Calculated properties

Within MACE-MPA-0 (machine-learned potential), In3AsS3 (space group Cm, monoclinic) ((010) in-plane biaxial strain of -0.75%) is found to have a cell volume per atom of 29 Å³/atom.

Within r²SCAN, RhRu7 (space group Fm-3m) is found to have a density of states within about 0.2 eV of the Fermi energy of 0.978 states/eV per atom.

Within HSE, Hf3VNi4 (space group P4/mmm, tetragonal) is found to have a magnetization M of 0.4 μB per atom.

In4NP3 (space group Pmm2, orthorhombic) was studied in GGA-PBEsol, where its spectral reflectance at 589 nm equals 33.84 %, its 589 nm refractive index equals 3.541, its extinction coefficient k at 589 nm equals 0.888, its 193 nm refractive index equals 1.425 and its extinction coefficient k at 193 nm equals 2.456.

Within DD-r²SCANH, scandium oxybromide (space group C2/m, monoclinic) is found to have a computed minimum direct energy gap of 6.081 eV.

Within SG4, cubic rhenium trioxide (space group Pm-3m, cubic) is found to have a compression modulus of 258 GPa. In experiments on ReO3 (Pm-3m), the bulk modulus is 195.3 GPa (cubic, 293 K, adiabatic, Hill average from single-crystal elastic constants, resonance).

TlKS (space group Pnma, orthorhombic) was studied in SCAN, where its hole effective mass m_h* harmonically averaged over directions equals 1.863 m₀.

HfMn2Ni9 (space group P4/mmm) (-0.75% uniaxial strain along [100]) was studied in HSE, where its density of states within about 0.4 eV of the Fermi energy equals 0.233 states/eV per atom, its spin polarization P close to the Fermi level equals -20.72 % and its largest on-site spin moment equals 3.970 μ_B.